DFT results

[HISS] V_O plus 2 N replacing 2 neighboring O, near the a-La2O3/a-SiO2 heterointerface, distance from interface 1 into the amorphous La2O3: 0.5 Å (remark: one site in one model; shallow levels aren't counted): stable charge with the Fermi level at the VBM of amorphous La2O3 = 3 e, stable charge with the Fermi level at the CBM of amorphous La2O3 = -2 e